According to r²SCAN+rVV10, ordered KHg0.5Cd0.5F3 (space group P21/c, no. 14) has an E_f of -2.46 eV/atom. At the r²SCAN level, SiO2 (space group Ibam) shows an E_f of -3.02 eV/atom. In experiments on SiO2 (phase not stated), the formation enthalpy is -217.7 kcal/mol (298 K, crystalline). According to r²SCAN, lithium tantalate (space group Pnna, no. 52) has an E_f of -2.92 eV/atom. Experiment gives LiTaO3 (hexagonal, R3c) a formation enthalpy of -1419.2 kJ/mol, or -2.9418 eV/atom (298 K). According to r²SCAN+rVV10, Pb2(BF4)F3 (space group P-1, no. 2) has an E_f of -2.83 eV/atom.